Computed values

Compound & Space group & System & Theory & Result \\
\hline
SnCd2GeP4(100) slab & I-4 & 8.7 Å thin film & HSE06 & electron affinity 3.94 eV \\
GePbC(11-20) slab & P-3m1 & 3.9 Å thin film & r²SCAN & electron affinity 4.49 eV \\
InAu2Hf2(101) slab & P42/mnm & 10.2 Å thin film & PBEsol & work function 4.03 eV \\
Hf6B3N2 & C2/m & - & PET-OMat-S (machine-learned potential) & volume 14.2 Å³/atom \\